Computed values

Within r2SCAN, rhombohedral Al3O3(PO4) [#160] is found to have a distance to the next valence band of 0.08 eV. Cr3V(PO4)6 [P1] was studied in r2SCAN+U, where its electron effective mass equals 7.60 m_e. Within r2SCAN, tetragonal PrRh4B4 [#137] is found to have a field gradient Vzz (Rh) of -2.89 ×10²¹ V/m², a field gradient's asymmetry (Rh) of 0.71, a field gradient Vzz (B) of -0.40 ×10²¹ V/m², a field gradient's asymmetry (B) of 0.43, a quadrupole coupling size (B) of 0.392 MHz and a highest NQR line (B) of 0.202 MHz. Within r2SCAN+rVV10, tetragonal Rb3NiO2 [#136] is found to have a mean spins with what they induce (Ni) of 1 μB.